Task: estimate the r2SCAN+U result for the mercury nickel oxide HgNi4O5 [R-3m].
Answer: formation energy -1.06 eV per atom

Q: What does r2SCAN+rVV10 give for the magnesium mercury oxide MgHg3O4 [C2/m]?
A: The formation energy is -1.00 eV per atom.

Q: What does r2SCAN+rVV10 give for IrSF [Pbcn]?
A: The formation energy is -0.85 eV per atom.

Q: What does r²SCAN give for Ge12Si5 [Fd-3m] (ISPIN = 1)?
A: The formation energy is 0.06 eV per atom.

Task: estimate the r²SCAN result for Ni3Pd2Cu3 intermetallic [R-3m].
Answer: formation energy 0.01 eV per atom

Q: What does r2SCAN+U give for the zinc iron scandium oxide Zn2FeScO5 [P63mc]?
A: The formation energy is -2.31 eV per atom.

Q: What does r²SCAN give for BaMoS3 [P-1]?
A: The formation energy is -1.47 eV per atom.

Task: estimate the r²SCAN result for the calcium iron indium oxide CaFeIn3O4 [C2/m].
Answer: formation energy -1.68 eV per atom

Task: estimate the r2SCAN+rVV10 result for LaCuSiTe4 [P-1].
Answer: formation energy -0.67 eV per atom

Task: estimate the r²SCAN result for the tantalum silver silicide Ta3AgSi [P21/m].
Answer: formation energy -0.30 eV per atom

Q: What does r²SCAN give for Ca2SnS4 [P21/m]?
A: The formation energy is -1.38 eV per atom.

Q: What does r²SCAN give for the molybdenum silicide Mo11Si5 [I422] (ISPIN = 1)?
A: The formation energy is -0.21 eV per atom.

Q: What does r2SCAN+rVV10 give for GeF4 [Cmce] (ISPIN = 1)?
A: The formation energy is -2.56 eV per atom.

Task: estimate the r2SCAN+rVV10 result for the hafnium phosphide Hf3P4 [Amm2].
Answer: formation energy -1.22 eV per atom

Q: What does r²SCAN give for the aluminum boride Al2B5 [C2/m]?
A: The formation energy is -0.03 eV per atom.

Q: What does r²SCAN give for Zr2Mn5Sn3 [I4/mmm]?
A: The formation energy is -0.27 eV per atom.

Q: What does r²SCAN give for SrMgH4 [Cmc21]?
A: The formation energy is -0.49 eV per atom.

Q: What does r²SCAN give for the magnesium osmium oxide MgOs2O6 [Pbcn]?
A: The formation energy is -1.49 eV per atom.

Q: What does r2SCAN+rVV10 give for MgSc2TaS6 [C2/m]?
A: The formation energy is -1.78 eV per atom.

Q: What does r²SCAN give for the indium titanium nitride In3Ti2N5 [R3m]?
A: The formation energy is -0.77 eV per atom.

Q: What does r2SCAN+rVV10 give for Hf2CO2 [P-3m1]?
A: The formation energy is -2.66 eV per atom.

Task: estimate the r²SCAN result for Li4CoFeS4 [I-4].
Answer: formation energy -1.03 eV per atom

Task: estimate the r2SCAN+rVV10 result for Ge2Te [P3m1].
Answer: formation energy -0.01 eV per atom

Task: estimate the r2SCAN+rVV10 result for Ti2VSiP5 [P21/m].
Answer: formation energy -0.77 eV per atom

Q: What does r²SCAN give for LiHfPtAl intermetallic [F-43m]?
A: The formation energy is -0.63 eV per atom.

Task: estimate the r2SCAN+U result for orthorhombic CrVO4 [Cmcm].
Answer: formation energy -2.37 eV per atom

Q: What does r²SCAN give for MgFe2Ir4Al intermetallic [I41/amd]?
A: The formation energy is -0.49 eV per atom.

Task: estimate the r2SCAN+U result for the strontium nickel iridium oxide Sr2NiIrO6 [C2/m].
Answer: formation energy -2.01 eV per atom

Q: What does r²SCAN give for the iridium silicide Ir2Si3 [Pnma]?
A: The formation energy is -0.64 eV per atom.

Q: What does r2SCAN+rVV10 give for V3As2Se3 [P63/mmc]?
A: The formation energy is -0.57 eV per atom.

Task: estimate the r2SCAN+rVV10 result for Rb3Li3CdCoMnSe6 [C2/m].
Answer: formation energy -1.18 eV per atom

Q: What does r²SCAN give for Tb3SnB [Pm-3m]?
A: The formation energy is -0.58 eV per atom.